Computed values

Calculations on the (10-14) Sr2Fe3Sb(PO4)6 surface [R3] with r2SCAN+U+rVV10 yield a specific surface energy of 0.95 J m-2.
With r2SCAN, we obtain for the (100) BaRh2Ga3 surface [Cmcm] a specific surface energy of 0.93 J m-2.
With PBEsol, we obtain for the (001) tetragonal PbTiO3 surface (remark: perhaps lowered by a distortion) a specific surface energy of 2.37 J m-2.
With r2SCAN, we obtain for the (012) α-BaZn2As2 surface [Pnma] a specific surface energy of 0.67 J m-2.
With r2SCAN, we obtain for the (100) MoNi8 surface [I4/mmm] a specific surface energy of 2.48 J m-2.
Calculations on the (110) surface of In3GaSb4 [P-43m] with r2SCAN+rVV10 yield a specific surface energy of 0.47 J m-2.
Calculations on the (21-31) surface of YCo4B [P6/mmm] with r2SCAN yield a specific surface energy of 2.25 J m-2.
Calculations on the (10-14) InSbTe3 surface [R3m] with r2SCAN+rVV10 yield a specific surface energy of 0.38 J m-2.
Calculations on the (20-1) YAlSe3 surface [Pm] with r2SCAN (remark: may be polar) yield a specific surface energy of 0.33 J m-2.
With r2SCAN, we obtain for the (3-1-21) Tb7MnBr12 surface [R-3] (remark: perhaps lowered by a distortion) a specific surface energy of 0.28 J m-2.
Calculations on the (20-1) surface of Tl2Mn3S6 [C2/m] with r2SCAN yield a specific surface energy of 0.31 J m-2.
Calculations on the (100) Hg2GeSe4 surface [I-4] with r2SCAN+rVV10 yield a specific surface energy of 0.56 J m-2.